surface obtained by adding 3.6 F atoms per nm² to bare Mo(110), recoil ejection of Mo from the surface, θ = 0° kick along the outward normal to Mo, anchored by 10 Mo-Mo and 1 Mo-F bonds, 1.43 Å below the highest atom, 0.84 nm² cell, 0 K | DFT (r2SCAN) (remark: this method missed its lab check on differences between elements' cohesive energies) | rigid dissociation energy for loss of neutral Mo (no atoms relaxed) 7.18 eV
reconstructed variant of F-bearing amorphous HfO2, recoil ejection of O from the surface, O sitting 2.49 Å below the top atom, 2-fold coordinated to substrate Hf, kicked straight out along the normal, lateral cell area 1.19 nm², 0 K | r²SCAN+rVV10 on r²SCAN geometries (remark: not checked against measurements; a learned potential made the glass) | rigid dissociation energy for loss of neutral O (no atoms relaxed) 10.20 eV
rearranged form of fluorinated wurtzite ZnO(10-10), with F, recoil ejection of F from the surface, highest-lying F (2 F-Zn bonds to the surface) kicked 25° from the outward normal at a random open azimuth, 1.34 nm² in-plane cell, 0 K | RPBE on r²SCAN geometries (remark: not checked against measurements) | rigid dissociation energy for loss of neutral F (no atoms relaxed) 4.99 eV
surface obtained by adding 1.5 S atoms per nm² to bare Cu(111), recoil ejection of S from the surface, topmost S, bonded to 3 Cu atoms of the slab, initial velocity along the outward normal, 0.66 nm² supercell, T = 0 K | RPBE on r²SCAN geometries (remark: the same calculation in r2SCAN missed its lab check on differences between elements' cohesive energies) | rigid dissociation energy for loss of neutral S (no atoms relaxed) 3.94 eV
O/TiN(100) at a coverage of 5.6 atoms/nm² on the initially bare surface, recoil ejection of TiO2 from the surface, TiO2 kicked as a unit along the outward surface normal, shared ligands included, bound by 2 Ti-N and 2 O-Ti bonds, Ti 1.04 Å below the topmost atom, 0.71 nm² supercell, T = 0 K | PBEsol on r²SCAN geometries (remark: not checked against measurements) | single-point removal energy of neutral TiO2 with no geometry optimization 11.74 eV
initially bare Ge(100), with buckled dimers (p(2×2)), then modified (added Br: 12.5 per nm²), recoil ejection of GeBr2 from the surface, kick along the outward normal to the group GeBr2 as a whole, which has 2 Ge-Ge bonds to the surface and whose Ge lies 1.57 Å below the highest atom, 1.28 nm² cell at 0 K | PBEsol on r²SCAN geometries (remark: the same calculation in r2SCAN missed its lab check on differences between elements' cohesive energies) | single-point removal energy of neutral GeBr2 with no geometry optimization 2.05 eV
α-Al2O3 (0001) surface after substituting 2 Cl for O at 2.9 per square nanometre, starting from the bare surface, recoil ejection of AlCl from the surface, kick along the outward normal to the group fragment of 1 Al and 1 Cl as a whole with ligands that it shared with its neighbours, which has 3 Al-O and 1 Cl-Al bonds to the surface and whose Al lies 2.31 Å below the highest atom, 1.37 nm² cell at 0 K | r²SCAN+rVV10 on r²SCAN geometries (remark: not checked against measurements) | frozen-atom removal energy (to take neutral fragment of 1 Al and 1 Cl far away with every atom frozen) 12.28 eV
a-InGaZnO4 with each replaced O exchanged for 2 F, 7.7 per nm², starting from the bare surface, recoil ejection of In from the surface, θ = 0° kick along the outward normal to In, anchored by 2 In-O and 4 In-F bonds, 1.78 Å below the highest atom, 1.16 nm² cell, 0 K | DFT (r2SCAN) (remark: not checked against measurements; a learned potential made the glass) | rigid dissociation energy for loss of neutral In (no atoms relaxed) 14.11 eV